First-principles data

At the r2SCAN+rVV10 level, the reaction W-O + HBr → W-Br + H-O of one molecule with one W-O bond in amorphous WO3 (at one 1.91 Å bond picked as typical, with the attacked W bonded to 5 O, and the leaving O to 2 W at an angle of 108° to the bond, in the product) (remark: a learned potential made the glass; its cells are open ones, with large voids; the attacked bond doesn't fully break) shows a net charge on the attacked W by Bader partitioning of 2.92 e, a net Bader charge on the departing O of -1.20 e, a Bader charge of the bromine from the molecule of -0.53 e and a Bader charge on the transferred H atom of 0.64 e.